First-principles data

Na6VH8 in Fm-3m | r²SCAN | net spin moment: 0.00 Bohr magnetons per atom
NiBe in Fd-3m, #227 | r²SCAN | net spin moment: 0.00 Bohr magnetons per atom
Na2HoScO4 in R-3m, #166 | optB86b-vdW (remark: 4f moments left out) | net spin moment: 0.00 Bohr magnetons per atom
BeSiF6 in Fm-3m | r²SCAN | net spin moment: 0.00 Bohr magnetons per atom
Ti2TaSn in P42/mmc | PBE | net spin moment: 0.09 Bohr magnetons per atom
Hg2ThF6 in Ibam, #72 | r2SCAN+rVV10 | net spin moment: 0.00 Bohr magnetons per atom
Hf3Te2 in I4/mmm | r2SCAN+D4 | net spin moment: 0.00 Bohr magnetons per atom
Os4Ir in R3m, #160 | r²SCAN | net spin moment: 0.00 Bohr magnetons per atom
Li3AlSiO5 in P21, #4 | r2SCAN+D4 | net spin moment: 0.00 Bohr magnetons per atom
InAlSnCl6 in P1, #1 | r²SCAN | net spin moment: 0.00 Bohr magnetons per atom
HoAu3 in P63/mmc | r²SCAN (remark: 4f moments left out) | net spin moment: 0.00 Bohr magnetons per atom
LiNdPb6 in Fm-3m, #225 | r²SCAN (remark: 4f moments left out) | net spin moment: 0.00 Bohr magnetons per atom
Nb2Ni3Ga in P63/mmc, #194 | r²SCAN | net spin moment: 0.44 Bohr magnetons per atom
Zn2AlAsN4 in I-4, #82 | r2SCANh | net spin moment: 0.00 Bohr magnetons per atom
Fe2O3(OH) in C2/m, #12 | r2SCAN+rVV10 | net spin moment: 0.00 Bohr magnetons per atom
La2Rh3Ge5 in Ibam, #72 | r²SCAN | net spin moment: 0.00 Bohr magnetons per atom
orthorhombic EuCoO3 | r²SCAN | net spin moment: 1.20 Bohr magnetons per atom
ordered Rb0.5Na0.5Te in P63/mmc, #194 | r2SCAN+rVV10 | net spin moment: 0.00 Bohr magnetons per atom
L21 Ru2MnSn | r²SCAN | net spin moment: 0.00 Bohr magnetons per atom
Na3Sn2NbN4 in P63/mmc, #194 | r²SCAN | net spin moment: 0.00 Bohr magnetons per atom
CsLiWO4 in I-4, #82 | PBE | net spin moment: 0.00 Bohr magnetons per atom
Li9Sn2Si in Pm, #6 | r²SCAN | net spin moment: 0.00 Bohr magnetons per atom
Ca2Tb3Si3 in Cmcm | r²SCAN (remark: 4f moments left out) | net spin moment: 0.11 Bohr magnetons per atom
Ti2OCl in P-3m1, #164 | r2SCAN+rVV10 | net spin moment: 0.00 Bohr magnetons per atom
K3Fe2O4Cl in C222, #21 | PBE | net spin moment: 0.00 Bohr magnetons per atom
Pd2CuCd in Fm-3m | r²SCAN | net spin moment: 0.00 Bohr magnetons per atom
TaWC2 in R3m, #160 | r²SCAN | net spin moment: 0.00 Bohr magnetons per atom
Sr2GeP4 in I-42d, #122 | r²SCAN | net spin moment: 0.00 Bohr magnetons per atom
cubic BaCl2 | r2SCAN0 | net spin moment: 0.00 Bohr magnetons per atom
Cs2Co2O5 in P-43m | r2SCAN+U | net spin moment: 0.00 Bohr magnetons per atom
BaNb2P2 in I4/mmm, #139 | r²SCAN | net spin moment: 0.00 Bohr magnetons per atom
RbLa2AgSe4 in R-3m, #166 | r²SCAN | net spin moment: 0.00 Bohr magnetons per atom